{"formula": "ordered Sn0.125Ge0.125Si0.75", "sg": "P-42m", "case": "ε_[110] = +1.5%, uniaxial", "xc": "GW (G₀W₀@PBE)", "theoretical minimum direct band gap [eV]": 0.549}
{"formula": "TaNbO5", "sg": "P2/m", "xc": "LDA", "remark": "doubtful: it includes the strain energy of another functional's geometry", "enthalpy of formation [eV atom⁻¹]": -3.1}
{"formula": "Hf2ZrSiO8", "sg": "Amm2", "xc": "HSE06@PBE", "theoretical minimum direct band gap [eV]": 5.513}
{"formula": "MgCu6Zn", "sg": "P4/mmm", "case": "+1.6% biaxial strain in the (110) plane", "xc": "PBEsol+D3", "near-Fermi-level density of states (DOS, window half-width ≈ 0.2 eV) [states/eV per atom]": 0.299}
{"formula": "ZrBr4", "sg": "P2/c", "xc": "optB86b-vdW", "remark": "doubtful: the k-points may have missed a band edge, or a crossing of bands", "CBM effective mass [m0]": 3.15}
{"formula": "Cd3Mg4O7", "sg": "Imm2", "xc": "LDA", "CBM effective mass [m0]": 0.23}
{"formula": "WSeTe", "case": "freestanding sheet, both in-plane lattice constants changed by +2.4%", "xc": "PBEsol", "frequency of the lowest Γ-point optical mode (negative values denote imaginary frequencies) [cm^-1]": 138.6}
{"formula": "MoRu2Ir2Al4", "sg": "P3m1", "xc": "PET-OMat-S (machine-learned potential)", "average volume per atom [Å3/atom]": 17}